We ran LDA on HfZrTi$_{2}$NbN$_{5}$ (space group Imm2, No. 44) (remark: doubtful: it includes the strain energy of another functional's geometry) and found that its energy of mixing from HfTi3NbN5 and HfZr3NbN5 in the Imm2 structure is 20.69 meV/atom.